{"formula": "YGa3", "sg": "Pm-3m", "case": "on the lattice of YAl3", "xc": "GGA-PBE", "mean nearest-neighbour (NN) spacing [angstrom]": 3.012, "average nearest-neighbor distance at the 12-coordinate Ga site [angstrom]": 3.012}
{"formula": "β-Si3N4", "case": "[1-100], [11-20] shear strain component = +1.5%", "xc": "GGA-PBE", "mean nearest-neighbour (NN) spacing [angstrom]": 1.744, "shortest N–neighbor distance in the first coordination shell [angstrom]": 1.740, "longest N–X distance (X = first-shell neighbor) [angstrom]": 1.751}
{"formula": "rhombohedral Ba2CdB6O12", "sg": "R-3, no. 148", "case": "[1-100], [0001] shear strain component = +4.5%", "xc": "GGA-PBE", "mean nearest-neighbour (NN) spacing [angstrom]": 1.541, "shortest Ba–neighbor distance in the first coordination shell [angstrom]": 2.781, "longest Ba–X distance (X = first-shell neighbor) [angstrom]": 3.018}
{"formula": "W2MoO9", "sg": "Cmmm", "case": "+3% biaxial strain in the (100) plane, other dimensions held", "xc": "GGA-PBEsol", "mean nearest-neighbour (NN) spacing [angstrom]": 1.925, "shortest O–neighbor distance in the first coordination shell [angstrom]": 1.899, "longest O–X distance (X = first-shell neighbor) [angstrom]": 1.953}
{"formula": "orthorhombic ZrAs2", "sg": "Pnma, no. 62", "case": "constrained to the ZrP2 lattice", "xc": "GGA-PBEsol", "mean nearest-neighbour (NN) spacing [angstrom]": 2.599, "mean first-shell distance ⟨R⟩ for the As site [angstrom]": 2.664}
{"formula": "orthorhombic SrPbTi2O6", "sg": "Pmm2, no. 25", "case": "[001], [100] shear strain component = +1.5%", "xc": "r²SCAN", "mean nearest-neighbour (NN) spacing [angstrom]": 2.010, "shortest O–neighbor distance in the first coordination shell [angstrom]": 1.797, "longest O–X distance (X = first-shell neighbor) [angstrom]": 1.998}
{"formula": "Mn3Zn2In", "sg": "P4/mmm", "case": "on the lattice of Mn3Zn2Al", "xc": "GGA-PBE", "mean nearest-neighbour (NN) spacing [angstrom]": 2.592, "average nearest-neighbor distance at the 12-coordinate In site [angstrom]": 2.776}
{"formula": "AgCu4As3S4", "sg": "Pm", "case": "+1.5% biaxial strain in the (001) plane, other dimensions held", "xc": "GGA-PBE", "mean nearest-neighbour (NN) spacing [angstrom]": 2.300, "shortest Ag–neighbor distance in the first coordination shell [angstrom]": 2.460, "longest Ag–X distance (X = first-shell neighbor) [angstrom]": 2.840}
{"formula": "monoclinic La2ScTiO6", "sg": "Pm, no. 6", "case": "constrained to the La2LuScO6 lattice", "xc": "GGA-PBEsol", "mean nearest-neighbour (NN) spacing [angstrom]": 2.095, "average nearest-neighbor distance at the 5-coordinate Ti site [angstrom]": 2.002}
{"formula": "tetragonal Zn2SSe", "sg": "P-4m2, no. 115", "case": "+1.5% (001) biaxial strain, out-of-plane dimension fixed", "xc": "GGA-PBE", "mean nearest-neighbour (NN) spacing [angstrom]": 2.425, "shortest Se–neighbor distance in the first coordination shell [angstrom]": 2.488, "longest Se–X distance (X = first-shell neighbor) [angstrom]": 2.488}
{"formula": "orthorhombic Cu2GaAlO4", "sg": "Pnnm, no. 58", "case": "-4.5% (001) biaxial strain, out-of-plane dimension fixed", "xc": "GGA-PBEsol", "mean nearest-neighbour (NN) spacing [angstrom]": 1.796, "shortest Ga–neighbor distance in the first coordination shell [angstrom]": 1.916, "longest Ga–X distance (X = first-shell neighbor) [angstrom]": 1.931}
{"formula": "hexagonal Zr2InB", "sg": "P63/mmc, no. 194", "case": "[11-20], [1-100] shear strain component = +3%", "xc": "r²SCAN", "mean nearest-neighbour (NN) spacing [angstrom]": 2.581, "shortest B–neighbor distance in the first coordination shell [angstrom]": 2.366, "longest B–X distance (X = first-shell neighbor) [angstrom]": 2.394}
{"formula": "antifluorite Li2S", "sg": "Fm-3m", "case": "+3.6% biaxial strain in the (110) plane, other dimensions held", "xc": "GGA-PBE", "mean nearest-neighbour (NN) spacing [angstrom]": 2.502, "shortest Li–neighbor distance in the first coordination shell [angstrom]": 2.502, "longest Li–X distance (X = first-shell neighbor) [angstrom]": 2.555}
{"formula": "cubic ZnN2O6", "sg": "Pa-3, no. 205", "case": "+3% [111] uniaxial strain, lateral dimensions fixed", "xc": "GGA-PBEsol", "mean nearest-neighbour (NN) spacing [angstrom]": 1.351, "shortest N–neighbor distance in the first coordination shell [angstrom]": 1.255, "longest N–X distance (X = first-shell neighbor) [angstrom]": 1.257}
{"formula": "trigonal GaAl2PAs2", "sg": "P3m1, no. 156", "case": "+1% [0001] uniaxial strain, lateral dimensions fixed", "xc": "GGA-PBEsol", "mean nearest-neighbour (NN) spacing [angstrom]": 2.420, "shortest Al–neighbor distance in the first coordination shell [angstrom]": 2.389, "longest Al–X distance (X = first-shell neighbor) [angstrom]": 2.474}
{"formula": "trigonal Al6N2As3Sb", "sg": "P3m1, no. 156", "case": "constrained to the Ga6N2As3Sb lattice", "xc": "DFT-LDA", "mean nearest-neighbour (NN) spacing [angstrom]": 2.186}
{"formula": "rhombohedral Ga2PSb", "sg": "R3m, no. 160", "case": "constrained to the Ga2AsSb lattice", "xc": "GGA-PBEsol", "mean nearest-neighbour (NN) spacing [angstrom]": 2.473, "average nearest-neighbor distance at the 4-coordinate P site [angstrom]": 2.479}
{"formula": "LaYNb2O8", "sg": "C2", "case": "+2.25% shear strain between [100] and [010]", "xc": "GGA-PBEsol", "mean nearest-neighbour (NN) spacing [angstrom]": 1.962, "shortest O–neighbor distance in the first coordination shell [angstrom]": 1.847, "longest O–X distance (X = first-shell neighbor) [angstrom]": 1.932}
{"formula": "body-centered cubic W", "case": "-1.5% (110) biaxial strain, out-of-plane dimension fixed", "xc": "GGA-PBEsol", "mean nearest-neighbour (NN) spacing [angstrom]": 2.692, "shortest W–neighbor distance in the first coordination shell [angstrom]": 2.692, "longest W–X distance (X = first-shell neighbor) [angstrom]": 2.719}
{"formula": "rhombohedral La2Au4AgPb", "sg": "R-3m, no. 166", "case": "-3% (10-10) biaxial strain, out-of-plane dimension fixed", "xc": "GGA-PBE", "mean nearest-neighbour (NN) spacing [angstrom]": 2.993, "shortest Ag–neighbor distance in the first coordination shell [angstrom]": 2.929, "longest Ag–X distance (X = first-shell neighbor) [angstrom]": 3.173}
{"formula": "MgGe2Br6", "sg": "P-3m1", "case": "on the lattice of CdGe2Br6", "xc": "rVV10", "mean nearest-neighbour (NN) spacing [angstrom]": 2.828, "average nearest-neighbor distance at the 6-coordinate Mg site [angstrom]": 2.755}
{"formula": "GeSe", "case": "2D sheet, biaxial in-plane strain ε = +2.25%", "xc": "DFT-LDA", "mean nearest-neighbour (NN) spacing [angstrom]": 2.544, "geometric thickness (center to center of the outermost atoms) [angstrom]": 2.725, "shortest Se–neighbor distance in the first coordination shell [angstrom]": 2.544, "longest Se–X distance (X = first-shell neighbor) [angstrom]": 2.604}
{"formula": "tetragonal perovskite BaTiO3", "case": "[110], [001] shear strain component = +1.8%", "xc": "GGA-PBEsol", "remark": "doubtful: the cells may differ in a second way, such as a distortion that only some of them made, so their differences needn't come from the stated change", "mean nearest-neighbour (NN) spacing [angstrom]": 2.055, "shortest Ti–neighbor distance in the first coordination shell [angstrom]": 1.849, "longest Ti–X distance (X = first-shell neighbor) [angstrom]": 2.225}
{"formula": "tetragonal FeNiZnPb", "sg": "P4mm, no. 99", "case": "constrained to the FeNiHgPb lattice", "xc": "GGA-PBEsol", "mean nearest-neighbour (NN) spacing [angstrom]": 2.618, "average nearest-neighbor distance at the 8-coordinate Zn site [angstrom]": 2.575}